With HSE, we obtain for a tetragonal MgSiAs2(101)/tetragonal CdGeAs2(101) stack, fit 2 (remark: not checked against measurements) a VBM of MgSiAs2 relative to CdGeAs2 of -0.62 eV and a CBM of MgSiAs2 relative to CdGeAs2 of 0.67 eV.